| compound | symmetry | method | ion-clamped dielectric constant (r²SCAN) |
|---|---|---|---|
| rhombohedral Nb3LaSr3O12 | R3, rhombohedral | DFT (r2SCAN) | 4.54 |
| tetragonal GaNaTe2 | I4/mcm, tetragonal | DFT (r2SCAN) | 7.97 |
| tolovkite (IrSbS) | - | DFT (r2SCAN) | 14.47 |
| Ga2Te3 | Cc | DFT (r2SCAN) | 9.87 |